Q: What does r²SCAN+rVV10 with HSE06 band edges give for P212121 KAs(001) on Pm-3m BaZrO3(100)?
A: The valence offset (film less substrate) is 3.35 eV and the conduction offset (film less substrate) is 0.0131 eV.

Q: What does r²SCAN+rVV10 give for orthorhombic CsS(101) on top of monoclinic BaBiO₃(111)?
A: The work of separation is 0.317 J/m², the shortest distance across is 2.83 Å and the interface dipole is -2.13 eV.

Task: estimate the r²SCAN+rVV10 with HSE06 band edges result for cubic LaPd₃(111) deposited on orthorhombic SrCaGe(100) (remark: this method failed a lab check: a barrier's change between two metals on one substrate).
Answer: electron barrier 0.546 eV and hole barrier 0.310 eV

Q: What does r²SCAN+rVV10 give for trigonal Ta₂C(011̄1) on top of tetragonal InPS₄(100)?
A: The shortest distance across is 2.38 Å and the interface dipole is -0.971 eV.

Q: What does dielectric-dependent PBE0 give for amorphous Nb₀.₆Dy₀.₄O₂.₁ on 4H-SiC (remark: a learned potential made the glass; 4f levels left out)?
A: The calculated insulator gap is 5.21 eV.

Q: What does r²SCAN+rVV10 give for bcc Nb(110) on top of scheelite-type ZrGeO₄(001) (remark: this method failed a lab check: work of separation)?
A: The work of separation is 2.92 J/m².

Task: estimate the r²SCAN+rVV10 result for cubic ZrN(100) on top of vacancy-ordered double perovskite Cs₂ZrCl₆(100) (remark: this method failed a lab check: work of separation).
Answer: work of separation 0.284 J/m²

Task: estimate the r²SCAN+rVV10 result for cubic ScPt₃(100) on top of cubic RbCaF₃(100).
Answer: shortest distance across 2.09 Å and interface dipole 3.18 eV

Task: estimate the r²SCAN+rVV10 with HSE06 band edges result for the orthorhombic antiperovskite Sr₃SiO(100)/cubic Ge(110) interface.
Answer: valence offset (film less substrate) 0.0712 eV and conduction offset (film less substrate) 0.0834 eV

Q: What does r²SCAN+rVV10 give for tetragonal Ga₂AsP(112) [zincblende (110)] on top of cubic PbSe(110)?
A: The work of separation is 0.398 J/m², the shortest distance across is 2.50 Å and the interface dipole is 0.581 eV.

Task: estimate the r2SCAN meta-GGA result for the Ca/GaAs(110) metal-semiconductor junction.
Answer: interface energy -2.83 J/m²

Task: estimate the r²SCAN+rVV10 result for cubic RbHgF₃(100) on top of hexagonal MoTe₂(0001), lattice match 2.
Answer: work of separation 0.532 J/m², shortest distance across 2.88 Å and interface dipole 0.925 eV

Task: estimate the r²SCAN+rVV10 result for Pm-3m Sc3InN(110) on P4/mmm CoPt(100).
Answer: work of separation 4.28 J/m², shortest distance across 2.39 Å and contact potential -1.87 eV

Task: estimate the r²SCAN+rVV10 with HSE06 band edges result for cubic Sr₃SnO(110) deposited on β-K₂SO₄(010) (remark: this method failed a lab check: a barrier's change between two metals on one substrate).
Answer: electron barrier 1.42 eV and hole barrier 6.17 eV

Task: estimate the r²SCAN+rVV10 with HSE06 band edges result for the cubic KZnF₃(110)/cubic Si(110) interface, lattice match 3.
Answer: valence offset (film less substrate) -3.95 eV and conduction offset (film less substrate) 1.31 eV

Task: estimate the r²SCAN+rVV10 result for ordered AlSb₀.₅As₀.₅ [I4̄2d].
Answer: bulk modulus 66 GPa